GaInO4Zn in R3m, vacant O lattice site, ordered model, O site with 1 Zn and 3 In nearest neighbors, neutral defect density 1e20 cm⁻³
functional: r²SCAN + T-matrix and Boltzmann transport
remark: this method missed its lab check; the real, disordered material conducts heat much less well; a lower structure may have been missed; this charge state may not be the stable one
average phonon-defect scattering rate at 0.5 THz: 0.12 ns⁻¹
average phonon-defect scattering rate at 1 THz: 3.0 ns⁻¹
average phonon-defect scattering rate at 1.5 THz: 130 ns⁻¹
average phonon-defect scattering rate at 2 THz: 71 ns⁻¹
average phonon-defect scattering rate at 3 THz: 51 ns⁻¹
average phonon-defect scattering rate at 4 THz: 62 ns⁻¹